DFT results

- Ni-Co compound NiCo (No. 10): PET-OMat-S (machine-learned potential) formation energy 0.0 eV per atom
- Ru-Ir compound Ru₇Ir₅ (No. 156): AM05 formation energy 0.0 eV per atom
- Se₂PtS₆ (No. 12): r2SCAN+D3(BJ) formation energy 0.0 eV per atom
- calcium carbide (CaC₁₂) (No. 191), two-dimensional structure, 1 layer: vdW-DF-C09 formation energy 0.1 eV per atom
- Ti-Co-Cu compound Ti₂Co₂Cu (No. 127): PBEsol formation energy -0.3 eV per atom
- calcium iridium phosphide (CaIrP) (No. 198): vdW-DF3-opt2 (remark: doubtful: it includes the strain energy of another functional's geometry) formation energy -1.0 eV per atom
- V-Ni compound V₃Ni (No. 223): SevenNet-0 (machine-learned potential) formation energy -0.2 eV per atom
- Zr-Ti-Pd compound ZrTi₂Pd₅ (No. 44): PET-OMat-S (machine-learned potential) formation energy -0.7 eV per atom
- ordered Hg₀.₂Zn₀.₈S₀.₆Se₀.₄ (No. 44): r2SCAN formation energy -0.8 eV per atom
- Sr-Ni-Sn-Pb compound SrNiSn₂Pb (No. 44): PBEsol formation energy -0.4 eV per atom
- manganese tantalum oxide (Mn₂Ta₂O₇) (No. 12): HSE06 (remark: not the ground state) formation energy -2.6 eV per atom
- barium rhenium fluoride (BaReF₆) (No. 166): PBEsol formation energy -2.8 eV per atom